First-principles data

## Cr4Ru (space group I4/m)
DFT (r2SCAN) results
net spin moment: 0.00 μ_B/atom